Calculated properties

| compound | symmetry | case | method | remark | ionization energy [eV] |
|---|---|---|---|---|---|
| MnSn<sub>2</sub>O<sub>2</sub>Cl<sub>2</sub> | C2/m | isolated sheet, 1L | DFT (r2SCAN) | not the ground state | 5.4 |
| orthorhombic H₂KNiO₅P | Pmn2₁ | (100) facet, 5.5 Å thin film | hybrid DFT (HSE06) | - | 6.5 |
| AlAsSiS | - | In<sub>Al</sub> in a sheet, 1/12 substitution | DFT (r2SCAN) | doubtful | 6.1 |
| GeSbSe | C2/m | isolated sheet, 1L | vdW-DF3-opt1 | - | 4.7 |